Computed values

compound  symmetry  case  method  result
monoclinic GeSi$_7$Zr$_8$  C2  -  r2SCAN  ρ$_{calc}$ 5.84 g/cm³; energy relative to the most stable decomposition products 4 meV atom⁻¹; E$_{coh}$ per atom 6.09 eV per atom; N(E$_F$) 0.23 per eV per atom
As15Te2S16Br15  P1  (001) surface  r2SCAN+rVV10  surface formation energy 0.25 J m-2
orthorhombic As$_{16}$Cd$_7$Ru  I222  -  r2SCAN+rVV10  computed energy band gap 0.48 eV
BC2N  Cm  (100) surface  r2SCAN  surface formation energy 0.06 J m-2